First-principles data

BEEF-vdW gives ilmenite-type ZnSiO3 (P = 5 GPa) a calculated minimum vertical band gap of 4.128 eV. M06 gives BaSrTe2 (P4/mmm) (-1% uniaxial strain along [001]) a calculated minimum vertical band gap of 3.015 eV. HISS+SOC gives BaHBrCl (Pm) (P = 2 GPa) a calculated minimum vertical band gap of 6.905 eV. HSE06+D3 gives CH4 (C2/c) (at 6 GPa) a calculated minimum vertical band gap of 9.890 eV. evGW0@r²SCAN predicts that Sc3Al2N5 (R-3m) has a calculated minimum vertical band gap of 2.901 eV. DFT (r2SCAN) gives Ga2Te3 (Imm2) a calculated minimum vertical band gap of 0.772 eV. optB88-vdW predicts that monoclinic NO2 has a calculated minimum vertical band gap of 2.718 eV. DD-r²SCANH gives ScSeF (P63/mmc) (same cell size and shape as YSeF) a calculated minimum vertical band gap of 2.151 eV.